Calculated properties

Formula & System & Method & Remark & Quadrupole coupling eQVzz/h of ²⁵Mg [MHz] & Field-gradient asymmetry η & Net spin on the atom (in its Voronoi cell) [electrons] & Net s spin on the atom (in its PAW sphere) [electrons] & Net p spin on the atom (in its PAW sphere) [electrons] & Net d spin on the atom (in its PAW sphere) [electrons] \\
\hline
magnesium oxide (MgO) & Sc on the Mg site next to a vacancy on the Mg sublattice, charge +1, spin 1, about C2v symmetry, nucleus: Mg with 6 O at 2.06 to 2.12 Å, 2.12 Å from the atom with the most spin & HSE06 & HSE06, which gave the structure, may spread the hole too far & -2.42 & 0.44 & -0.009 & -0.002 & -0.002 & -0.001 \\